First-principles data

[HSE] Nb₂MoNi in P4/mmm: calculated band gap = 0.00 eV